r2SCAN+rVV10 predicts that monoclinic MgPbRb2Br6 in C2/m has a formation energy of -1.63 eV per atom.
r²SCAN gives orthorhombic BeBa2As2 in Pnnm a formation energy of -1.04 eV per atom.
PBEsol+DMFT at 600 K gives K2NiF4-type NiLa2O4 (double counting: following, kelvin: 600) a magnetic ions' share of the states at the poorer edge of the gap by DMFT, taken as 0 if there is no gap or a wide band sets it of 0.0 %.
r2SCAN+rVV10 gives tetragonal CdLiCsTe2 in I-4m2 a strongest infrared line of 278 cm⁻¹, a strength of the strongest infrared line of 277 km/mol per formula unit, a strength per volume of all the infrared lines of 3.97 km/mol per Å³, a share of the strongest infrared line in the strength of all of 42 % and a highest vibration at Γ, without the longitudinal shift of 279 cm⁻¹.
HSE predicts that orthorhombic SnCs2As2 in Ibam has a calculated least direct gap of 1.87 eV, a density of 4.36 g/cm³ and an energy above competing phases of -68 meV/atom.
PBE+D3 gives triclinic C5H2N3Cl in P1 a magnetic moment of 0.00 μB per atom.
r²SCAN predicts that Y3Co2Ni7 in R-3m has a magnetic moment of 0.38 μB per atom.
HSE gives LuPaO4 in P4/mmm a calculated least direct gap of 4.20 eV.